First-principles data

We ran HSE06-D3(BJ) on r²SCAN+rVV10 geometries on one N2 molecule on an unsupported monolayer of h-BN perforated by an N-centred four-atom vacancy cluster with 6 singly H-capped rim atoms (at the vdW adsorption minimum) and found that its theoretical HOMO–LUMO gap at the Γ point in a periodic sheet of 74 atoms is 5.06 eV.
We ran r²SCAN+rVV10 on a single Si atom on suspended single-layer h-BN containing a double vacancy (atom at the site where it lands) and found that its theoretical HOMO–LUMO gap at the Γ point in a periodic sheet of 70 atoms is 2.63 eV.
We ran r²SCAN+rVV10 on one P atom on free-standing monolayer 1H-WSe2 with two Se vacancies, one in each face and as close as they can be (saddle-point configuration for penetration) (remark: bonds of the sheet break open) and found that its theoretical HOMO–LUMO gap at the Γ point in a periodic sheet of 79 atoms is 0.31 eV.
We ran HSE06-D3(BJ) on r²SCAN+rVV10 geometries on one O2 molecule on free-standing monolayer 1H-MoS2 with two S vacancies, one in each face and as close as they can be (dissociated and chemisorbed) (remark: one such state, which may not be the lowest) and found that its theoretical HOMO–LUMO gap at the Γ point in a periodic sheet of 79 atoms is 2.07 eV.